Computed values

With r²SCAN, we obtain for Al3 Mg1 (I4/mmm) (at the lattice parameters of VAl3) an elastic tensor component C13 of 96.04 GPa, an elastic tensor component C33 of 218.6 GPa, an elastic tensor component C44 of 71.89 GPa, an isotropic Poisson ratio (VRH) of 0.295, a longitudinal sound speed in the polycrystalline material of 8.976 km/s and a shear sound speed (polycrystalline) of 4.838 km/s.

With EV93, we obtain for Ge1 Mn3 (P63/mmc) (+1.6% [1-100] uniaxial strain) a total magnetic moment per atom of 1.2 μ_B/atom. Measurements on unstrained Ge1 Mn3 (D0_22, I4/mmm) find a saturation moment per atom of 0.23 μB (298 K, composition Mn3.4Ge).

With HSE06, we obtain for Al1 Ir3 Pd3 Pt1 (C2/c) (at the lattice parameters of Ni3PtPd3Al) an electronic density of states near the Fermi level (within about 0.4 eV) of 0.606 states/eV per atom.

Calculations on lead(IV) oxide (I41/amd) (under biaxial strain of +2% in the (100) plane) with HSEsol (remark: doubtful) yield a computed band gap of 0.6 eV. Experiment gives unstrained PbO2 (β, P42/mnm) an optical gap of 1.7 eV.

Calculations on Ga1 Hf1 N4 Zr2 (P2/m) with PBEsol yield an E_f of -1.3 eV per atom.

Calculations on Ni1 Si4 Ta2 Ti1 (Pmm2) (3 GPa) with HSE06 yield a cell volume per atom of 14 Å^3/atom.

With MACE-MPA-0 (machine-learned potential), we obtain for Nb1 O8 Sc2 Ta1 (Pnc2) (under biaxial strain of +1.2% in the (001) plane) a strain energy of 3.509 meV per atom and an average in-plane normal stress (+ tensile, − compressive) of 3.897 GPa.

Calculations on RbAgSiCl6 (P312) (at 2 GPa) with DD-r2SCANH yield a strong optical absorption onset E_onset at 10 μm⁻¹ of 8.207 eV, a reflectivity at 589 nm of 5.985 %, a real refractive index (589 nm) of 1.648, an extinction coefficient k at 589 nm of 0.000, a real refractive index (193 nm) of 1.818 and an extinction coefficient k at 193 nm of 0.015.

Calculations on Li2Au2SeS (C2/m) (+1% biaxial strain in the (010) plane) with HSE06 yield a computed minimum vertical band gap of 2.501 eV, a strain energy of 0.397 meV per atom and an average in-plane normal stress (+ tensile, − compressive) of 0.409 GPa.

Calculations on Co1 S2 Sr1 (P4/nmm) with r²SCAN (remark: doubtful: the cells may be in different spin or electronic states, so their differences needn't come from the stated change) yield a cell volume per atom of 19 Å^3/atom.

Calculations on Au5Sn (C2/m) with PBEsol yield an E_f of -0.1 eV per atom. In experiments on Au5Sn (ζ′, hcp, R32), the formation enthalpy is -34.8 kJ/mol.

Calculations on Eu3 Sn1 Te5 Zn1 (R3m) (under biaxial strain of +3% in the (0001) plane) with PBEsol (remark: doubtful: the average over energy may be far from the value at the Fermi level itself, and can even change the other way) yield an electronic density of states near the Fermi level (within about 0.2 eV) of 1.349 states/eV per atom and a degree of spin polarisation around E_F of 91.70 %.